Simulation summary

Q: What does revPBE give for C15 ScCo2?
A: The magnetic moment is 0.61 μB/atom.

Task: estimate the MS2 result for cubic double perovskite Sr2NiWO6.
Answer: magnetic moment 0.20 μB/atom

Q: What does optB86b-vdW give for VWSSe3 (P3m1) (+3% biaxial strain in the (0001) plane)?
A: The magnetic moment is 0.15 μB/atom.

Task: estimate the rev-vdW-DF2 result for ordered MnSe0.5Te0.5 (P-6m2) (biaxially strained by +1.6% in the (0001) plane).
Answer: magnetic moment 0.00 μB/atom